According to GGA-PBEsol, FeCoAl2 (P4/mmm, no. 123) has a longitudinal speed of sound in a polycrystal of 7.508 km/s, a transverse speed of sound in a polycrystal of 4.349 km/s and an elastic Debye temperature of 639.1 K.